Computed values

Within DFT-PBEsol, the orthorhombic Au₂SnTe₃ (100) surface (space group Imm2) (film thickness 6.8 Å) is found to have a calculated band gap of 0.00 eV.